First-principles data

crystal, case, method, remark, result
Mn replacing Al at the coincidence interface of RuAl(110) with O-terminated α-quartz SiO2(0001), "solute occupying an Al site 0.5 Å from the interface plane, one per 1.26 nm², surface cells matched 10:6, rotated by 0°, SiO2 strained 1.1% and -1%", DFT (r2SCAN), "not checked against measurements; an idealized interface, with no sites tried inside the SiO2; the partner has distorted; the host has moments that may be an artifact; the interface was relaxed in a higher electronic state", segregation energy relative to a substitutional site in bulk RuAl (negative = favorable segregation) -0.25 eV
"RuAl (CsCl prototype), Σ5 (210)[001] symmetric tilt GB, Co on Ru site", A = 1.19 nm² per solute, DFT (r2SCAN), not checked against measurements, "lowest segregation energy, referenced to a substitutional site in bulk RuAl (negative values favour segregation) -0.27 eV"
W on the Al site at the coincidence interface between RuAl(110) and Ti-terminated TiN(111), "solute replacing the most compressed Al atom, one per 1.64 nm², 13:21 surface-cell coincidence, 11.3° rotation, strain on TiN 1.7% and -1.2%", DFT (r2SCAN), "not checked against measurements; an idealized interface, with no sites tried inside the TiN", segregation energy relative to a substitutional site in bulk RuAl (negative = favorable segregation) 0.43 eV
Ti on the Al site at the coincidence interface between RuAl(110) and Ta-terminated TaN(0001) in the WC structure, "solute occupying the most open Al site, one per 1.51 nm², surface cells matched 6:10, rotated by 24.7°, TaN strained 1.6% and -0.5%", DFT (r2SCAN), "not checked against measurements; an idealized interface, with no sites tried inside the TaN", segregation energy relative to a substitutional site in bulk RuAl (negative = favorable segregation) 0.34 eV